First-principles data

[r2SCAN meta-GGA] Os in P6_3/mmc, freestanding 1.08 nm (0001) film, 5 monolayers: optimized spacing between layers 1 and 2, counted from the top surface = 2.076 angstrom, optimized spacing between layers 2 and 3, counted from the top surface = 2.178 angstrom, optimized spacing between layers 3 and 4, counted from the top surface = 2.178 angstrom
[r2SCAN meta-GGA] Mo in Im-3m, freestanding 1.12 nm (110) film, 5 atomic planes, ordered array of 7.1 N adatoms per nm² on the upper surface: optimized spacing between layers 1 and 2, counted from the top surface = 2.228 angstrom, optimized spacing between layers 2 and 3, counted from the top surface = 2.242 angstrom, optimized spacing between layers 3 and 4, counted from the top surface = 2.242 angstrom
[r2SCAN meta-GGA] NiSi in Pnma, freestanding 1.28 nm (100) film, 20 atomic layers, Si termination top and bottom, bulk-truncated d12(Si–Ni) = 0.87 Å: optimized spacing between layers 1 and 2, counted from the top surface = 0.801 angstrom, optimized spacing between layers 2 and 3, counted from the top surface = 0.075 angstrom, optimized spacing between layers 3 and 4, counted from the top surface = 0.772 angstrom
[r2SCAN meta-GGA] NiAl in Pm-3m, freestanding 0.41 nm (111) film, 5-atomic-layer slab with two Al-terminated surfaces: optimized spacing between layers 1 and 2, counted from the top surface = 0.829 angstrom, optimized spacing between layers 2 and 3, counted from the top surface = 0.776 angstrom, optimized spacing between layers 3 and 4, counted from the top surface = 0.776 angstrom
[r2SCAN meta-GGA] MoP in P-6m2, free-standing 3.02 nm thick (0001) film, 19 atomic layers, both faces P-terminated: optimized spacing between layers 1 and 2, counted from the top surface = 1.555 angstrom, optimized spacing between layers 2 and 3, counted from the top surface = 1.629 angstrom, optimized spacing between layers 3 and 4, counted from the top surface = 1.575 angstrom
[r2SCAN meta-GGA] CoSi2 in Fm-3m, freestanding 1.23 nm (111) film, 12-atomic-layer slab, Si-terminated on both sides, unrelaxed spacing of 0.77 Å to the subsurface Co layer, ordered Cl adlayer of 8.2 atoms/nm² on the top surface: optimized spacing between layers 1 and 2, counted from the top surface = 0.731 angstrom, optimized spacing between layers 2 and 3, counted from the top surface = 0.569 angstrom, optimized spacing between layers 3 and 4, counted from the top surface = 1.664 angstrom
[r2SCAN meta-GGA] Ta in Im-3m, freestanding 0.47 nm (110) film, 2 monolayers: optimized spacing between layers 1 and 2, counted from the top surface = 2.132 angstrom
[r2SCAN meta-GGA] Cu in Fm-3m, freestanding 0.51 nm (110) film, 4 monolayers: optimized spacing between layers 1 and 2, counted from the top surface = 1.112 angstrom, optimized spacing between layers 2 and 3, counted from the top surface = 1.376 angstrom, optimized spacing between layers 3 and 4, counted from the top surface = 1.112 angstrom
[r2SCAN meta-GGA] CoSi in P2_13, freestanding 1.24 nm (110) film, thickness 24 atomic layers, Si outermost on both faces, cuts 0.58 Å above the Co/Si layer beneath (remark: magnetic here, unlike the bulk, perhaps spuriously): optimized spacing between layers 1 and 2, counted from the top surface = 0.590 angstrom, optimized spacing between layers 2 and 3, counted from the top surface = 0.639 angstrom, optimized spacing between layers 3 and 4, counted from the top surface = 0.182 angstrom
[r2SCAN meta-GGA] WSi2 in I4/mmm, freestanding 1.95 nm (001) film, 15 atomic layers, Si termination top and bottom, bulk-truncated d12(Si–W) = 1.29 Å: optimized spacing between layers 1 and 2, counted from the top surface = 1.250 angstrom, optimized spacing between layers 2 and 3, counted from the top surface = 1.265 angstrom, optimized spacing between layers 3 and 4, counted from the top surface = 1.293 angstrom
[DFT (PBEsol)] Co in Fm-3m, freestanding 1.21 nm (100) film, 7 monolayers: optimized spacing between layers 1 and 2, counted from the top surface = 1.666 angstrom, optimized spacing between layers 2 and 3, counted from the top surface = 1.752 angstrom, optimized spacing between layers 3 and 4, counted from the top surface = 1.726 angstrom
[r2SCAN meta-GGA] Ru2Si in Pnma, free-standing 0.4 nm thick (010) film, 2 atomic layers: optimized spacing between layers 1 and 2, counted from the top surface = 1.958 angstrom
[r2SCAN meta-GGA] NiSi2 in Fm-3m, freestanding 0.45 nm (100) film, 3-atomic-layer slab with two Si-terminated surfaces: optimized spacing between layers 1 and 2, counted from the top surface = 1.355 angstrom, optimized spacing between layers 2 and 3, counted from the top surface = 1.355 angstrom
[r2SCAN meta-GGA] Al in Fm-3m, freestanding 0.69 nm (111) film, 3 atomic planes, ordered array of 7.3 N adatoms per nm² on the upper surface: optimized spacing between layers 1 and 2, counted from the top surface = 2.519 angstrom, optimized spacing between layers 2 and 3, counted from the top surface = 2.367 angstrom
[r2SCAN meta-GGA] Al3Sc in Pm-3m, freestanding 1.18 nm (111) film, 5 monolayers: optimized spacing between layers 1 and 2, counted from the top surface = 2.419 angstrom, optimized spacing between layers 2 and 3, counted from the top surface = 2.381 angstrom, optimized spacing between layers 3 and 4, counted from the top surface = 2.381 angstrom
[r2SCAN meta-GGA] Al3Ti in I4/mmm, freestanding 0.46 nm (112) film, D022 structure, 2 atomic layers (remark: magnetic here, unlike the bulk, perhaps spuriously): optimized spacing between layers 1 and 2, counted from the top surface = 2.240 angstrom
[r2SCAN meta-GGA] RuSi in Pm-3m, freestanding 0.76 nm (111) film, 9-atomic-layer slab with two Si-terminated surfaces: optimized spacing between layers 1 and 2, counted from the top surface = 0.829 angstrom, optimized spacing between layers 2 and 3, counted from the top surface = 0.593 angstrom, optimized spacing between layers 3 and 4, counted from the top surface = 1.031 angstrom
[r2SCAN meta-GGA] NbP in I4_1md, freestanding 1.17 nm (100) film, 7 monolayers (remark: magnetic here, unlike the bulk, perhaps spuriously): optimized spacing between layers 1 and 2, counted from the top surface = 1.577 angstrom, optimized spacing between layers 2 and 3, counted from the top surface = 1.701 angstrom, optimized spacing between layers 3 and 4, counted from the top surface = 1.675 angstrom
[r2SCAN meta-GGA] MoSi2 in I4/mmm, free-standing 0.91 nm thick (110) film, 4 atomic layers: optimized spacing between layers 1 and 2, counted from the top surface = 2.218 angstrom, optimized spacing between layers 2 and 3, counted from the top surface = 2.281 angstrom, optimized spacing between layers 3 and 4, counted from the top surface = 2.218 angstrom
[DFT (PBEsol)] Pt in Fm-3m, freestanding 1.11 nm (110) film, 8 monolayers: optimized spacing between layers 1 and 2, counted from the top surface = 1.171 angstrom, optimized spacing between layers 2 and 3, counted from the top surface = 1.492 angstrom, optimized spacing between layers 3 and 4, counted from the top surface = 1.356 angstrom
[r2SCAN meta-GGA] TiSi2 in Fddd, freestanding 0.41 nm (010) film, a < b < c setting, 6 atomic planes, Si-terminated top and bottom, as-cut spacing of 0.72 Å to the next Ti plane (remark: partly reconstructed from the ideal cut): optimized spacing between layers 1 and 2, counted from the top surface = 0.700 angstrom, optimized spacing between layers 2 and 3, counted from the top surface = 0.538 angstrom, optimized spacing between layers 3 and 4, counted from the top surface = 0.029 angstrom
[r2SCAN meta-GGA] Rh in Fm-3m, freestanding 1.32 nm (111) film, 6 monolayers (remark: magnetic here, unlike the bulk, perhaps spuriously): optimized spacing between layers 1 and 2, counted from the top surface = 2.157 angstrom, optimized spacing between layers 2 and 3, counted from the top surface = 2.179 angstrom, optimized spacing between layers 3 and 4, counted from the top surface = 2.213 angstrom
[r2SCAN meta-GGA] W in Im-3m, freestanding 0.67 nm (110) film, 3 atomic planes, ordered array of 7 N adatoms per nm² on the upper surface: optimized spacing between layers 1 and 2, counted from the top surface = 2.244 angstrom, optimized spacing between layers 2 and 3, counted from the top surface = 2.167 angstrom
[r2SCAN meta-GGA] RhAl in Pm-3m, freestanding 0.77 nm (111) film, 9-atomic-layer slab with two Al-terminated surfaces: optimized spacing between layers 1 and 2, counted from the top surface = 0.822 angstrom, optimized spacing between layers 2 and 3, counted from the top surface = 0.661 angstrom, optimized spacing between layers 3 and 4, counted from the top surface = 1.041 angstrom